Simulation summary

Compound & Space group & System & Functional & Electronic density of states near the Fermi level (within about 0.4 eV) [states/eV per atom] \\
\hline
Hf4S3Se4Te & P3m1 & Zr substituting for Hf (site 2 of 4), 1 in 12 & optB88-vdW & 0.200 \\
Ga$_{6}$N$_{5}$As & No. 8 & neutral nitrogen-site vacancy (V$_{N}$) (site 3 of 5), periodic cell with 24 atoms & DFT (PBEsol) & 0.149 \\
ordered Ba$_{0.5}$Sr$_{0.125}$Ca$_{0.375}$ & No. 123 & zirconium at the strontium position (Zr$_{Sr}$), site fraction 1/4 & optB88-vdW & 1.487 \\
Bi$_{2}$AuF$_{12}$ & No. 2 & - & HISS+SOC & 0.154 \\
Al$_{3}$Cu$_{2}$ & No. 69 & - & HISS & 0.271 \\
NiAl3 & Pnma & Pd substituting for Ni, 1 in 8 & v2-sregTM & 0.288 \\
FeZn2Al6 & P31m & Cd substituting for Zn, 1 in 12 & TM & 0.418 \\
InIr$_{2}$Sc & No. 123 & neutral iridium-site vacancy (V$_{Ir}$), periodic cell with 32 atoms & HISS & 0.205 \\